Simulation summary

B3 BeSe, (110) in-plane biaxial strain of +1.6%, no out-of-plane cell relaxation / HSE06 hybrid DFT / calculated minimum vertical band gap 5.041 eV [measured: unstrained BeSe (zincblende, F-43m): smallest direct gap = 5.5 eV (direct gap at zone centre)]
zinc-blende AlP (space group F-43m, No. 216), +1.2% strain applied along the [111] axis / GFN1-xTB (tight binding) / volume per atom 21.7 A^3/atom